Compound  Method  Remark  Result  experiment
cubic AlP (110) deposited on trigonal GeO2 (10-10)  r2SCAN+rVV10  -  work of separation 2.31 J/m²; shortest interatomic distance across the interface 1.69 Å; potential step due to the interface dipole -1.30 eV  -
Pb(111) on AlN(11−20) (wurtzite structure)  r2SCAN+rVV10 with HSE06 band edges  -  Schottky barrier Φ_n 2.74 eV  -
Pd(111) on C(001) (diamond structure)  r2SCAN+rVV10  this method failed its lab check  work of separation 3.90 J/m²; metal–substrate work of adhesion W_a (not exceeding 2σ_metal) 3.78 J/m²; Young contact angle θ_Y 0 deg  Pd on C (graphite): work of adhesion 2.5 J/m² (1833 K, liquid metal, contact angle)
zinc-blende ZnTe (110)/tetragonal CuInSe2 (110) interface  HSE06 hybrid DFT  -  hole barrier from ZnTe into CuInSe2 0.08 eV  -
cubic BP (100)/cubic GaN (100) interface, lattice match 2  r2SCAN+rVV10 with HSE06 band edges  this method missed its lab check  electron barrier from GaN into BP 0.94 eV  -
bilayer with MoxW1−xS2 (x = 0.25) on top of WTe2  r2SCAN+rVV10 with HSE06 band edges  this method failed a lab check: barrier for holes  hole barrier from WTe2 into Mo0.25W0.75S2 1.189 eV  -
hexagonal InN (10-10) deposited on cubic SrO (100)  r2SCAN+rVV10  -  work of separation 1.23 J/m²; shortest interatomic distance across the interface 2.24 Å; potential step due to the interface dipole 2.14 eV  -
RuAl (110)/wurtzite-type ZnO (10−10) stack  r2SCAN+rVV10  this method failed its lab check  work of separation 1.90 J/m²; metal–substrate work of adhesion W_a (not exceeding 2σ_metal) 1.90 J/m²; Young contact angle θ_Y 107 deg  -
rhombohedral BaNiF6 (11-20)/tetragonal MgF2 (100) interface  r2SCAN+rVV10 with HSE06 band edges  -  hole barrier from BaNiF6 into MgF2 0.19 eV; electron barrier from MgF2 into BaNiF6 -5.46 eV  -
W (110)/calcite-type MgCO3 (10−14) stack  r2SCAN+rVV10  this method failed its lab check  work of separation 0.68 J/m²; metal–substrate work of adhesion W_a (not exceeding 2σ_metal) 0.68 J/m²; Young contact angle θ_Y 146 deg  -
YCo5 on GaN(000-1)  r2SCAN with HSE06 band edges  this method failed its lab check  Schottky barrier Φ_n 0.99 eV; Schottky barrier Φ_p 2.16 eV  -
ZnTe (110) with an ErSi overlayer  r2SCAN meta-GGA  -  interface energy 0.14 J/m²  -
cubic ZnSe (111)A/trigonal CaZn2As2 (0001) interface  r2SCAN+rVV10 with HSE06 band edges  -  hole barrier from ZnSe into CaZn2As2 -1.20 eV; electron barrier from CaZn2As2 into ZnSe -0.07 eV  -
cubic CeO2 (111)/rhombohedral RbErO2 (0001) interface  r2SCAN+rVV10 with HSE06 band edges  4f levels left out  hole barrier from CeO2 into RbErO2 -2.01 eV; electron barrier from RbErO2 into CeO2 -3.63 eV  -
tetragonal BaSe3 (100) deposited on hexagonal CaIn2P2 (0001)  r2SCAN+rVV10  -  work of separation 1.38 J/m²; shortest interatomic distance across the interface 2.71 Å; potential step due to the interface dipole -0.33 eV  -
TiN (001)/fluorite-type SrF2 (111) stack  r2SCAN+rVV10 with HSE06 band edges  -  Schottky barrier Φ_n 1.85 eV  -
AlN (0001) with a CuS2 overlayer  r2SCAN with HSE06 band edges  this method failed its lab check  Schottky barrier Φ_n 2.85 eV; Schottky barrier Φ_p 2.76 eV  -
NiAs on Cd2SeTe(110)  r2SCAN meta-GGA  -  interface energy 0.91 J/m²  -
film of tetragonal HfH2 (101) on cubic InAs (110)  r2SCAN+rVV10 with HSE06 band edges  this method failed a lab check: a barrier's change between two metals on one substrate  Schottky barrier Φ_n -0.39 eV; Schottky barrier Φ_p 0.68 eV  -
Pm-3m ThTe(110) on P63/mmc TlInS2(10-12)  r2SCAN+rVV10 with HSE06 band edges  this method failed a lab check: a barrier's change between two metals on one substrate  Schottky barrier Φ_n -0.32 eV; Schottky barrier Φ_p 1.10 eV  -
cubic CdS (100)/cubic CuBr (100) interface, lattice match 2  r2SCAN+rVV10  not checked against measurements  hole barrier from CdS into CuBr -1.94 eV; electron barrier from CuBr into CdS -1.29 eV  -
film of L10 MnPt (110) on hexagonal GaS (0001)  r2SCAN+rVV10 with HSE06 band edges  this method failed a lab check: a barrier's change between two metals on one substrate  Schottky barrier Φ_n 0.45 eV; Schottky barrier Φ_p 1.83 eV  -
Ni2Ge on AlGaSb2(001)  r2SCAN meta-GGA  -  interface energy 0.87 J/m²  -
F-43m YPtSb(100) on Cmc21 Si2N2O(010)  r2SCAN+rVV10 with HSE06 band edges  -  hole barrier from YPtSb into Si2N2O 2.94 eV; electron barrier from Si2N2O into YPtSb -3.06 eV  -
cubic HfN (100) deposited on AlB2-type YSi2 (10-10)  r2SCAN+rVV10  -  work of separation 1.87 J/m²; shortest interatomic distance across the interface 2.10 Å; contact potential across the interface -2.40 eV  -
orthorhombic IrSi (101) deposited on cubic PbS (100)  r2SCAN+rVV10  -  shortest interatomic distance across the interface 2.19 Å; potential step due to the interface dipole 1.04 eV  -
Cu3Au (111)/C (0001) (graphite type) stack  r2SCAN+rVV10  -  film–substrate separation 3.53 Å  -
cubic SrF2 (110) deposited on MoSe2 monolayer  r2SCAN+rVV10  this method missed its lab check  cross-plane DC dielectric constant of the film 6.40  -
rhombohedral AlF3 (01-12) deposited on bcc Ta (110)  r2SCAN+rVV10  this method missed its lab check  cross-plane DC dielectric constant of the film 4.87  -
half-Heusler ZrCoBi (110)/orthorhombic GdAlO3 (001) interface  r2SCAN+rVV10 with HSE06 band edges  4f levels left out  hole barrier from ZrCoBi into GdAlO3 3.53 eV; electron barrier from GdAlO3 into ZrCoBi -2.02 eV  -
Mg2Y2O5/InGaAs2  r2SCAN meta-GGA  a learned potential made the glass; this method failed its lab check  volumetric mass density of the gate dielectric 4.183 g/cm³; insulator's high-frequency relative permittivity ε_∞ 3.437  -
monoclinic YTaO4 (11-1) deposited on monoclinic HfO2 (11-1)  r2SCAN+rVV10  -  work of separation 2.12 J/m²; shortest interatomic distance across the interface 1.93 Å; potential step due to the interface dipole -0.11 eV  -